Computed values

With PBEsol on HSE06 geometries, we obtain for an O vacancy with added F (charge +1; 0.7 Å into the amorphous Al2O3 from the interface; nearest its centre are F at 0.0 Å, Al at 1.9 Å and Al at 1.9 Å) in a stack of amorphous Al2O3 on amorphous InGaZnO4 (remark: atoms' shifts narrowly missed their lab check; one small model of the interface; includes a wider rearrangement of the stack) a defect-induced ΔE_B(Al 2p) (initial state, one atom 1.9 Å from the defect center, lower of 2 distinct values there) of 0.34 eV, a change in Al 2p binding energy on introducing the defect (initial-state model, single atom, higher in value of 2 kinds of site 1.9 Å from the defect centre) of 0.48 eV, a defect-induced ΔE_B(O 1s) (initial state, one atom 2.5 Å from the defect center, lower of 2 distinct values there) of 0.26 eV, a change in O 1s binding energy on introducing the defect (initial-state model, single atom, higher in value of 2 kinds of site 2.5 Å from the defect centre) of 0.32 eV, a defect-induced initial-state O 1s core-level shift for one atom 2.6 Å from the defect center of 0.20 eV and a defect-induced initial-state O 1s core-level shift for one atom 2.7 Å from the defect center of 0.14 eV. Calculations on an O vacancy (charge 0; 0.5 Å into the amorphous Al2O3 from the interface; nearest its centre are Al at 1.6 Å, Zr at 1.8 Å and O at 2.2 Å) in a stack of ZrO2 on Al2O3 (both amorphous) with PBEsol on HSE06 geometries (remark: atoms' shifts narrowly missed their lab check; one small model of the interface) yield a defect-induced initial-state Al 2p core-level shift for one atom 1.6 Å from the defect center of -0.46 eV, a defect-induced initial-state Zr 3d core-level shift for one atom 1.8 Å from the defect center of -0.27 eV, a defect-induced initial-state O 1s core-level shift for one atom 2.2 Å from the defect center of 0.21 eV, a defect-induced initial-state Al 2p core-level shift for one atom 2.4 Å from the defect center of -0.34 eV, a defect-induced initial-state O 1s core-level shift for one atom 2.6 Å from the defect center of 0.21 eV and a defect-induced initial-state O 1s core-level shift for one atom 2.7 Å from the defect center of -0.01 eV. With PBEsol on HSE06 geometries, we obtain for an O vacancy (charge 0; 3.0 Å into the amorphous Al2O3 from the interface at the Ga face (0001) of Al0.25Ga0.75N; nearest its centre are Al at 1.9 Å, Al at 2.0 Å and Al at 2.0 Å) in a stack of Al2O3 film on the Al0.25Ga0.75N(0001) substrate (remark: atoms' shifts narrowly missed their lab check; one small model of the interface; the glass has partly ordered) a defect-induced initial-state Al 2p core-level shift for one atom 1.9 Å from the defect center of -0.06 eV, a defect-induced ΔE_B(Al 2p) (initial state, one atom 2.0 Å from the defect center, lower of 2 distinct values there) of -0.15 eV, a change in Al 2p binding energy on introducing the defect (initial-state model, single atom, higher in value of 2 kinds of site 2.0 Å from the defect centre) of 0.09 eV, a defect-induced initial-state Al 2p core-level shift for one atom 2.3 Å from the defect center of 0.02 eV, a defect-induced initial-state O 1s core-level shift for one atom 2.5 Å from the defect center of 0.09 eV and a defect-induced O 1s XPS binding energy shift in the initial-state approximation, averaged over 3 atoms located 2.6 Å from the center of the defect of 0.18 eV. With PBEsol on HSE06 geometries, we obtain for an O vacancy (charge +2; 3.7 Å into the amorphous Al2O3 from the interface; nearest its centre are Al at 1.7 Å, O at 2.0 Å and O at 2.0 Å) in a stack of Al2O3 on SiO2 (both amorphous) (remark: atoms' shifts narrowly missed their lab check; one small model of the interface; includes a wider rearrangement of the stack) a defect-induced initial-state Al 2p core-level shift for one atom 1.7 Å from the defect center of 0.89 eV, a defect-induced ΔE_B(O 1s) (initial state, one atom 2.0 Å from the defect center, lower of 2 distinct values there) of 1.30 eV, a change in O 1s binding energy on introducing the defect (initial-state model, single atom, higher in value of 2 kinds of site 2.0 Å from the defect centre) of 1.49 eV, a defect-induced initial-state Al 2p core-level shift for one atom 2.3 Å from the defect center of 1.30 eV, a defect-induced initial-state O 1s core-level shift for one atom 2.4 Å from the defect center of 1.01 eV and a defect-induced initial-state Al 2p core-level shift for one atom 2.5 Å from the defect center of 1.74 eV.